compound, space group, case, method, remark, result
KZn2(BO3)Cl2, "R32, No. 155", O vacancy, r2SCAN with HSE06 band edges, further charges may be stable, (2+/0) defect level above the top of the valence band 2.22 eV; (2+/0) defect level below the bottom of the conduction band 3.37 eV
ordered Ga0.75Al0.25P, "P-43m, No. 215", "Ga-on-Al antisite defect, growth conditions giving the lowest defect formation energy", r2SCAN with HSE06 band edges, -, E_form (EF at midgap) -0.02 eV
Mo3CoB3, Cmcm, "(100) surface, ending in Mo3CoB3 over Mo3CoB3", r2SCAN, -, mean in-plane tensile surface stress 2.9 N/m
TlTaOBr2Cl2, C2, -, r2SCAN+rVV10, -, theoretical spin-orbit-corrected direct band-gap energy 2.42 eV